r2SCAN molecular dynamics predicts that a knocked-on arsenic atom in GaAs (gallium monoarsenide) (F-43m, no. 216) (struck atom bonded to 4 Ga, 144 atoms per cell, 0 K, momentum transfer along [-0.2 -1 -0.57], 29° off the direction to a bonded atom, Ga lying 2.1 Å downrange at a lateral offset of 1.2 Å) has a greatest distance of the primary recoil atom from its original site for an initial kinetic energy of 6.91 eV of 1.26 Å, a greatest distance of the primary recoil atom from its original site for an initial kinetic energy of 8.29 eV of 1.49 Å, a greatest distance of the primary recoil atom from its original site for an initial kinetic energy of 9.95 eV of 1.81 Å, a greatest distance of the primary recoil atom from its original site for an initial kinetic energy of 11.9 eV of 2.21 Å, a greatest distance of the primary recoil atom from its original site for an initial kinetic energy of 14.3 eV of 2.57 Å and a greatest distance of the primary recoil atom from its original site for an initial kinetic energy of 17.2 eV of 2.83 Å. optB88-vdW//rev-vdW-DF2 gives BHI(a) → BH(a) + I(a) on the Mo(110) facet (remark: the same calculation in rev-vdW-DF2 missed its lab check; no saddle, as the path falls straight to the products) a barrier along the proposed path, relative to the adsorbed reactant of 0.00 eV.